Calculated properties

low-density a-InGaZnO4 model with ρ = 4.75 g·cm⁻³, O atom (bonded to 1 In, 1 Ga and 1 Zn at 1.85 to 2.13 Å), non-defective cell, melt-quench realization 6
functional: r²SCAN
remark: such values missed their lab check; a learned potential made the glass; the sign means little, as η is near 1
¹⁷O quadrupolar coupling constant C_Q: 5.13 MHz
EFG tensor asymmetry: 0.98